| compound | functional | remark | log k upper limit (base 10, k in s⁻¹) at 300 °C and 100 Pa N2 |
|---|---|---|---|
| gas-phase reaction CH3CH2NH2 → C2H5 + NH2 | a collision-limit estimate on r2SCAN-D4//PBE0-D3(BJ) with Lindemann falloff | not checked against measurements | -10.7 |